1. MoNZr (space group No. 129): DFT (LDA) volume 13 Å³ per atom
2. C2Ga2TiV3 (space group No. 156): DFT-r2SCAN volume 12 Å³ per atom
3. AlBeIr2 (space group No. 225): DFT-r2SCAN volume 12 Å³ per atom
4. B2Co2Pu (space group No. 139): DFT-PBEsol volume 11 Å³ per atom
5. F4PdSr (space group No. 140): DFT-PBEsol volume 15 Å³ per atom
6. Ag7Br48Cs16Nd8Tl (space group No. 225): HSEsol volume 37 Å³ per atom
7. Cu4FePd15 (space group No. 123): DFT-r2SCAN volume 14 Å³ per atom
8. Pd5PbSi (space group P4/mmm): DFT-r2SCAN volume 16 Å³ per atom
9. Zr4Co7Ge6 (space group Im-3m): DFT-r2SCAN volume 14 Å³ per atom
10. Hf3TiN4 (space group R-3m): DFT-r2SCAN volume 11 Å³ per atom
11. As3Na3Pd (space group No. 12): DFT-r2SCAN volume 21 Å³ per atom
12. Co3Fe4 (space group No. 166): DFT-r2SCAN volume 11 Å³ per atom